First-principles data

Formula & Space group & Theory & Resistivity times mean free path along worst axis [×10⁻¹⁶ Ω m²] \\
\hline
ScIr6Si4 & P-6m2 & r2SCAN meta-GGA & 34.5 \\